Simulation summary

With TM, we obtain for a neutral Au vacancy (10-fold site) in Au4Ag7 (P-6m2) (33-atom cell, Au-rich) (remark: doubtful: it includes the strain energy of another functional's geometry) a formation energy of 1.23 eV.
With HSE06 hybrid DFT, we obtain for neutral interstitial tin in monoclinic SnSi2Ge3 (Cc, monoclinic) (vs. pure elements, 36 atoms/cell) (remark: doubtful: it includes the strain energy of another functional's geometry) a formation energy of 4.84 eV.
With r2SCAN+rVV10, we obtain for a neutral nickel vacancy (next to 5 Si and 3 Ti) in trigonal Ti2CoNi2Si4 (P3m1, trigonal) (vs. pure elements, 36 atoms/cell) a formation energy of 2.24 eV.
Calculations on a neutral Yb vacancy in YbNiC2 (Amm2) (32-atom cell, from the pure elements) with GAM (remark: doubtful: it includes the strain energy of another functional's geometry) yield a formation energy of 3.28 eV.
With r2SCAN meta-GGA, we obtain for a neutral gold-on-cesium antisite in orthorhombic CsAuTe (Pmma, orthorhombic) (vs. pure elements, 24 atoms/cell) a formation energy of 2.86 eV.
Calculations on a neutral Se interstitial in Bi2Se3 (R-3c) (30-atom cell, Se-rich) with MS0 (remark: doubtful: it includes the strain energy of another functional's geometry) yield a formation energy of 0.78 eV.
With PET-OMat-S (machine-learned potential), we obtain for a neutral sulfur vacancy (site 2 of 3) in monoclinic BeZn5S3Se3 (Cm, monoclinic) (vs. pure elements, 36 atoms/cell) a formation energy of 3.45 eV.
With DFT (PBEsol), we obtain for a neutral O vacancy (site 1 of 2) in FeZnSn2O6 (R3) (40-atom cell, from the pure elements) a formation energy of 3.69 eV.
With r2SCAN meta-GGA, we obtain for a neutral Pd vacancy in HfPd2P2 (P-3m1) (30-atom cell, from the pure elements) a formation energy of 1.07 eV.
With MACE-MPA-0 (machine-learned potential), we obtain for a neutral arsenic vacancy in trigonal Hf6CuAs2 (P31m, trigonal) (vs. pure elements, 27 atoms/cell) a formation energy of 4.02 eV.
With HSE06 hybrid DFT, we obtain for a neutral Ag vacancy (site 1 of 5) in Ag14InSn (P4/mmm) (32-atom cell, from the pure elements) (remark: doubtful: it includes the strain energy of another functional's geometry) a formation energy of 0.83 eV.
With r2SCAN meta-GGA, we obtain for a neutral V vacancy (next to 4 Cr and 4 Mo) in V4MoCr3 (Pmmm) (32-atom cell, from the pure elements) a formation energy of 3.63 eV.
With r2SCAN meta-GGA, we obtain for a neutral nitrogen vacancy (site 3 of 4) in monoclinic Al6N4PSb (Cm, monoclinic) (vs. pure elements, 24 atoms/cell) a formation energy of 2.88 eV.
With rev-vdW-DF2, we obtain for a neutral hafnium vacancy (next to 6 Hf, 1 Sc and 5 Zr) in triclinic Sc3Hf4Zr4 (P-1, triclinic) (vs. pure elements, 44 atoms/cell) (remark: doubtful: it includes the strain energy of another functional's geometry) a formation energy of 2.24 eV.
With r2SCAN meta-GGA, we obtain for a neutral nitrogen vacancy (site 1 of 3) in monoclinic Zr7C2N5 (C2/m, monoclinic) (vs. pure elements, 42 atoms/cell) a formation energy of 3.39 eV.
Calculations on a neutral sulfur vacancy (next to 3 Mo and 1 Y) in Chevrel-phase YMo6S8 (R-3, rhombohedral) (vs. pure elements, 30 atoms/cell) with r2SCAN meta-GGA yield a formation energy of 3.55 eV.